First-principles data

Rh3Ru4Co (P-6m2, no. 187)
functional: r²SCAN
rigidity modulus: 142 GPa
Young's modulus (Y): 367 GPa